Crystal & Space group & Functional & avg. on-site spring constant k of Mn [N/m] & avg. on-site spring constant k of Hf [N/m] & avg. on-site spring constant k of O [N/m] \\
\hline
MnHfO4 & P2/c, No. 13 & r2SCAN+U & 459 & 322 & 242 \\